| Formula | Symmetry | System | Functional | Remark | ρ_0 [μΩ·cm] | Residual electrical resistivity normalized by defect concentration [μΩ cm per % of sites] |
|---|---|---|---|---|---|---|
| WC | P-6m2 | randomly placed O atoms on C sites, 5.9 per 100 lattice sites, or 12% of the C sites, atoms at rest, averaged over directions | r2SCAN + Kubo-Greenwood on PBEsol geometries | not checked against measurements; over 15% unsure, as the sampled cells differ | 14.8 | 2.5 |
| cubic HfN | Fm-3m | random distribution of Ta on the Hf sublattice, 2.9 defects per 100 lattice sites, i.e. 6% of the Hf sublattice, static lattice, directionally averaged | LDA + Kubo-Greenwood on PBEsol geometries | not checked against measurements; the extrapolation to zero broadening is over 20% unsure | 6.5 | 2.3 |